Within r2SCAN meta-GGA, NbAl3 intermetallic (I4/mmm, No. 139) (D022 structure, in shear on (001) along [010], other stresses relaxed) (remark: past the first instability in r2SCAN) is found to have a length of the most stretched Nb–Al bond at 24.5% shear strain of 3.406 Å, a length of the most stretched Nb–Al bond at 28% shear strain of 3.503 Å, a length of the most stretched Nb–Al bond at 31.5% shear strain of 3.604 Å, a length of the most stretched Nb–Al bond at 35% shear strain of 3.708 Å and a length of the most stretched Nb–Al bond at 38.5% shear strain of 3.821 Å.